1. NiGe(001) deposited on SnO(001): r²SCAN+rVV10 minimum interfacial distance 2.61 Å, interfacial dipole 0.54 eV
2. P63/mmc WB2(0001) on I-42d CuPN2(100): r²SCAN+rVV10 minimum interfacial distance 2.06 Å, interfacial dipole 0.11 eV
3. hexagonal YSi₂(10-11) deposited on YScO₃(100): r²SCAN+rVV10 minimum interfacial distance 1.79 Å, interfacial dipole 1.30 eV
4. ScAl₃(110) deposited on Zn₂SnO₄(001) [spinel (100)]: r²SCAN+rVV10 minimum interfacial distance 1.84 Å, interfacial dipole -0.21 eV
5. ZrW₂(111) deposited on Ag₂SeO₄(001): r²SCAN+rVV10 minimum interfacial distance 1.91 Å, interfacial dipole -1.84 eV
6. Co₂B(110) deposited on monoclinic HfO₂(11-1): r²SCAN+rVV10 minimum interfacial distance 1.90 Å, interfacial dipole 0.68 eV
7. P4/mmm TiAlN2(001) [rock salt (100)] on I-42d ZnSnAs2(100): r²SCAN+rVV10 minimum interfacial distance 2.17 Å, interfacial dipole -2.52 eV
8. monoclinic MoO₂(10-1) deposited on rhombohedral LaAlO₃(0001): r²SCAN+rVV10 minimum interfacial distance 1.91 Å, interfacial dipole 1.98 eV